Computed values

Calculations on interstitial Ag (Ag_i) in 2H-molybdenum(IV) sulfide (space group P63/mmc) with HSE06 yield a nearest-neighbour Ag–S distance, charge state +1 of 2.54 angstrom and a nearest-neighbour Ag–S distance, charge state 0 of 2.53 angstrom.
Calculations on Pt-site Ag in free-standing 1T-PtS2 single layer with HSE06 (remark: such sites, shapes and spins missed their lab check) yield a nearest-neighbour Ag–S distance in charge state -1 of 2.38 angstrom, a net Bader charge of Ag in the -1 charge state of 0.61 e, a total magnetic moment (spin only) in charge state -2 of 1 μ_B, a nearest-neighbour Ag–S distance in charge state -2 of 2.49 angstrom and a net Bader charge of Ag in the -2 charge state of 0.57 e.
Calculations on Ag on Cd's site in wurtzite CdS (space group P63mc) with r2SCAN+rVV10 yield a nearest-neighbour Ag–S distance, charge state 0 of 2.46 angstrom and an off-center displacement of Ag (charge state 0) of 0.02 angstrom.
With HSE06, we obtain for interstitial Ag in 2H-WS2 (space group P63/mmc) a nearest-neighbour Ag–S distance, charge state +1 of 2.54 angstrom and a nearest-neighbour Ag–S distance, charge state 0 of 2.53 angstrom.